Y_Hf–V_O complex at the 180° (100) domain wall in orthorhombic Pca2_1 HfO$_{2}$, defect complex of charge +1 at (0, 0, 0) and (0.25, -0.25, -0.25) in the paraelectric parent cell, 3-coordinated O site, one per 51 Å² of wall, tetragonal pattern unreversed, polar layers unshifted, oxygen staying within its cation tetrahedron as the wall advances by LDA on r2SCAN+rVV10 geometries (remark: not checked against measurements; the wall slides freely from some places; the fixed cell favours places midway through a step; depends on the cell's width; uncorrected for its images' field, which can attract the wall) => highest overall climb for the wall to pass the defect (easier direction) 0.790 eV, highest overall climb for the wall to pass the defect (harder direction) 1.029 eV
(Sc_Al)₂ complex at the 180° domain wall lying in the (21$\bar{3}$0) plane of wurtzite AlN, IDB* with kinks 2.5 u.c. apart, migration step = shift of the existing kinks, q = 0, r$_{1}$ = (0.333, 0.667, 0), r$_{2}$ = (-0.667, -0.333, 0) (fractional, nonpolar parent cell), A$_{wall}$ = 82 Å² per defect by HSE06 on r2SCAN+rVV10 geometries (remark: not checked against measurements) => highest overall climb for the wall to pass the defect (easier direction) 1.101 eV, highest overall climb for the wall to pass the defect (harder direction) 1.114 eV, barrier for the same area of wall without the defect 1.011 eV